Calculated properties

With DFT-HSE06, we obtain for the Ta-Mg pair (TaHf–MgHf) in monoclinic hafnium dioxide (charge -2, spin 1/2, about C1 symmetry, nucleus: Hf with 7 O at 2.06 to 2.24 Å, 3.44 Å from the atom with the most spin) (remark: hardly checked against measurements for such a metal; the isotropic part lacks core polarization) an isotropic ¹⁷⁷Hf hyperfine coupling a of 11.1 MHz and an axial ¹⁷⁷Hf hyperfine coupling b (A∥ = a + 2b) of 0.34 MHz.